Simulation summary

crystal  symmetry  system  theory  result  experiment
AgZnAlTe3  P1  -  DFT-PBEsol  highest zone-centre vibration of the computed cell 325.0 cm⁻¹  -
AsGa  -  +1.2% axial strain in the [111] direction  DFT-r2SCAN  lattice constant a 5.682 Å; density 5.237 g/cm³; mean distance to the nearest neighbour 2.457 Å; shortest distance from As to its first shell of neighbours 2.457 Å; longest distance from As to its first shell of neighbours 2.472 Å; mean transverse strain -0.201 %  unstrained AsGa (F-43m): density = 5.31 g/cm³ (crystalline); unstrained AsGa (sphalerite, F-43m): a = 5.653 Å (298 K)